When RbBaSnNbO6 [P6_3mc] is calculated with DFT (r2SCAN), the E_f is -2.5 eV/atom.

We ran r2SCAN+DMFT at 600 K with a fixed double counting on Hf2Co3Ni [R-3m] (double counting: fixed, bands: r2scan, kelvin: 600) (remark: with mostly assumed scattering) and found that its κel (DMFT, PM phase, T = 600 K) is 25.6 W/(m K).

We ran DFT (r2SCAN) on orthorhombic perovskite sodium magnesium hydride and found that its largest principal value of the r2SCAN BTE lattice thermal conductivity tensor at 300 K is 6.33 W/(m K).

We ran r2SCAN+DMFT at 600 K with no U on the anions and a fixed double counting, paramagnetic, from the conductivity under 0.5 eV on CoFeN2 [P-4m2] (double counting: fixed, bands: r2scan, kelvin: 600, wavelength: 5000) and found that its ħω_p (DMFT, σ(ω) integrated from 0 to 0.5 eV) is 5.47 eV.